First-principles data

amorphous SiO2, one NH3 molecule by transition-state theory on PBE0-D3(BJ) on r²SCAN+rVV10 geometries (remark: not checked against measurements; a learned potential made the glass; may hold only below about 10^3 Pa; uncertain by an order of magnitude or more; a real film may be far more permeable; in some cells a lower path may be missing) -> log10 of the permeability in mol/(m s Pa) (dilute gas, 25 °C, median over 5 cells) -20.5